intermediate of the proton-transfer (protolysis) reaction SiH3N(CH3)2 + HI → SiH3I + HN(CH3)2 in the gas phase, S = 0, reacting bonds present: only the original Si-N and the newly formed H-N; ωB97X-D3(BJ); entropy at 298 K and 1 bar relative to the separated reactants -138.4 J/(mol K); total Hirshfeld charge on the first reactant's atoms 0.43 e
ruthenium metal (Ru) (P63/mmc, No. 194), H atom adsorption on the (0001) surface, type-B close-packed step (triangular microfacet) of the unreconstructed (01-19) vicinal face, alternating A and B steps at a mean spacing of 10.5 Å, H coverage of one per 8.1 Å of step; RPBE on rescaled PBEsol geometries (remark: not checked against measurements; the binding is too near zero to tell its sign); binding energy to the step (from its best terrace site to its best step site, positive if it gathers at steps) 0.04 eV; change in the step energy per length (on moving the H from the terrace to the step) -5 meV/Å; log10 of the ratio of its best step site's occupancy to its best terrace site's (dilute Boltzmann estimate at 25 °C) 0.6; log10 of the ratio of its best step site's occupancy to its best terrace site's (dilute Boltzmann estimate at 200 °C) 0.4; log10 of the ratio of its best step site's occupancy to its best terrace site's (dilute Boltzmann estimate at 400 °C) 0.3
HfO2:Ba (6.25 cat%) in the monoclinic P21/c phase with compensating V_O on 3.12% of sites, 0 GPa, Hf30Ba2O62 quasirandom supercell, single configuration; DFT (LDA); mean static permittivity (at fixed strain) 18.3; lowest principal static permittivity (at fixed strain) 15.6; middle principal static permittivity (at fixed strain) 18.3; highest principal static permittivity (at fixed strain) 20.9
Si(111), with one Cl on each top Si atom, after adsorbing 1.7 Cl per nm², 1.15 nm² cell; r2SCAN+rVV10 (remark: a rebuilt layer, which a real surface needn't reach; this method missed its lab check on level shifts); highest occupied level of the slab's upper half (relative to vacuum) -6.05 eV; lowest unoccupied level of the slab's upper half (relative to vacuum) -4.69 eV